Simulation summary

GW (G0W0@r²SCAN) gives Mg3Zn2O5 in C2/m, #12 a calculated band gap of 4.94 eV.
r²SCAN gives Mg2PbS3 in P-3m1, #164 a calculated band gap of 1.57 eV.